Calculated properties

crystal, case, theory, result
gaseous Cr(CO)5(PH3), name: pentacarbonyl(phosphine)chromium, ωB97X-D3(BJ), shortest center-to-ligand Cr-C distance 1.877 angstrom; max. central atom-ligand distance d(Cr-C) 1.898 angstrom; Cr–P separation 2.301 angstrom; narrowest C–Cr–C angle 90 deg; largest angle subtended at Cr by two C atoms 179 deg; smallest C–Cr–P bond angle 89 deg
gaseous Cr(CO)4(CNMe)⁻, "doublet, anion of: tetracarbonyl(methyl isocyanide)chromium", ωB97X-D3(BJ), shortest center-to-ligand Cr-C distance 1.811 angstrom; max. central atom-ligand distance d(Cr-C) 1.895 angstrom; narrowest C–Cr–C angle 88 deg; largest angle subtended at Cr by two C atoms 173 deg